r2SCAN meta-GGA run on O vacancy with added F near the amorphous HfO₂/amorphous InGaZnO₄ interface, 2.4 Å into the amorphous InGaZnO4 from interface 1 (remark: one site in one model; includes a wider rearrangement of the stack; a lower structure may be missing; not checked against measurements) finished: binding energy (positive if bound) relative to interstitial F 5.0 Å into the amorphous InGaZnO4 (Fermi level at the VBM of amorphous InGaZnO4) = 1.42 eV, binding energy (positive if bound) relative to interstitial F 5.0 Å into the amorphous InGaZnO4 (Fermi level at mid-gap of amorphous InGaZnO4) = 1.42 eV, binding energy (positive if bound) relative to interstitial F 5.0 Å into the amorphous InGaZnO4 (Fermi level at the CBM of amorphous InGaZnO4) = 1.42 eV